Simulation summary

PBEsol predicts that Ru₇Al₂ (space group P3̄m1) has an elastic constant C13 of 150.5 GPa, an elastic constant C33 of 477.4 GPa, an elastic constant C44 of 66.45 GPa, a largest spin moment on one atom of 1.008 μB, a Poisson's ratio (Hill average) of 0.355 and a longitudinal speed of sound in a polycrystal of 6.046 km/s.
PET-MAD-S 1.6 (machine-learned potential) gives In₅N₂P₂As (space group R3m) (+0.8% (0001) biaxial strain) (remark: without LO-TO splitting) a top optical phonon of 539 cm-1.
r2SCAN gives VTa₂W₃ (space group P4/mmm) (using the TiTa₂W₃ cell parameters) a phonon-limited resistivity at 300 K of 10.3 μΩ cm.
AM05 gives Ta3Mo (space group P2/m) a density of states within about 0.2 eV of the Fermi level of 1.039 states/eV per atom and a mean Fermi velocity of 4.561 10⁵ m/s.
PBEsol gives Zr₆WPt (space group I4/mmm) (under 1.5 GPa pressure) a density of states within about 0.2 eV of the Fermi level of 1.071 states/eV per atom.
PBEsol predicts that Cs₂HfI₆ (space group Fm3̄m) has an energy of formation of -1.46 eV/atom.
HSE06 predicts that BeOsGe (space group I4mm) has a calculated smallest direct gap of 2.221 eV.
PBEsol predicts that Ga₂AlPAs₂ (space group P3m1) (+1.5% (0001) biaxial strain) has a volume of 22.4 Å³/atom.
AM05 gives MnCuGa (space group P6₃/mmc) a calculated band gap of 0.00 eV.
LDA predicts that Sc₄CuAg₃ (space group Im3̄m) has a density of states within about 0.4 eV of the Fermi level of 0.970 states/eV per atom, a shear modulus (Hill average) of 35.24 GPa, a Young's modulus (Hill average) of 95.06 GPa, an energy of mixing from ScAg and ScCu in the Pm-3m structure of 19.57 meV/atom, a Poisson's ratio (Hill average) of 0.349 and a longitudinal speed of sound in a polycrystal of 4.811 km/s.
HSE06 gives NaTlS₂ (space group R3̄m) a calculated smallest direct gap of 1.722 eV.
HSEsol gives D019 WCo3 (space group P63/mmc) (remark: doubtful; without LO-TO splitting) a top optical phonon of 337 cm-1.
GFN1-xTB (tight binding) predicts that InB₄N₅ (space group Imm2) (remark: doubtful: it relaxed to a cell whose proportions differ from the given one's by over 8%) has a volume of 7.8 Å³/atom.
PBEsol predicts that GaAl2AsBi2 (space group P3m1) has a volume of 28.7 Å³/atom.
r2SCAN gives CdSiP2 (space group I-42d) (+2% biaxial strain in the (100) plane) a volume of 21.7 Å³/atom.
GFN1-xTB (tight binding) predicts that InGaAlP3 (space group Cm) has an elastic Debye temperature of 355.0 K.
HSE06 predicts that LaRh2Si2C (space group I4/mmm) has a density of states within about 0.2 eV of the Fermi level of 0.382 states/eV per atom, a shear modulus (Hill average) of 72.38 GPa, a Young's modulus (Hill average) of 190.9 GPa, an elastic constant C11 of 250.1 GPa, an elastic constant C12 of 140.3 GPa and an elastic constant C13 of 122.7 GPa.
OFR2 predicts that Ag₄SnSb (space group P4/mmm) (+1% (110) biaxial strain) has a calculated band gap of 0.00 eV.
HSE06 gives SrHfIrAl (space group F-43m) an onset of strong absorption (10 per μm) of 1.893 eV, a reflectance at 589 nm of 57.65 %, a refractive index at 589 nm of 6.496, an extinction coefficient at 589 nm of 2.273, a refractive index at 193 nm of 1.482 and an extinction coefficient at 193 nm of 2.377.
r²SCAN+D3(BJ)+SOC gives AgCNS (space group Pnnm) (+0.75% (001) biaxial strain) an energy relative to the unstrained cell of 0.271 meV/atom and a mean in-plane stress, positive in tension of 0.283 GPa.
HSE06 predicts that CsRbV₂N₄ (space group F4̄3m) has a calculated band gap of 1.31 eV.
HISS predicts that MoO₃-II (space group P2₁/m) (+4.5% (001) biaxial strain) has a calculated band gap of 4.49 eV. Experimentally, unstrained MoO3 (Pnma) has an optical gap of 3.05 eV (direct edge, optical spectra).
rev-vdW-DF2 gives AuS₂Br (space group C222₁) (remark: without LO-TO splitting) a top optical phonon of 604 cm-1.
PBEsol predicts that Ca₂PtAu₅Al₄ (space group Cmmm) has an energy of formation of -0.63 eV/atom.